{"compound": "BaFSe", "space_group": "C2/m", "method": "r2SCAN+rVV10", "principal EFG component V_zz at the F site [×10²¹ V/m²]": -0.53, "EFG asymmetry (F)": 0.03}
{"compound": "Ge2MgTe3", "space_group": "Immm", "method": "r2SCAN+rVV10", "magnitude of e²qQ/h at the Ge site [MHz]": 9.37, "highest nuclear quadrupole resonance frequency of germanium [MHz]": 1.55}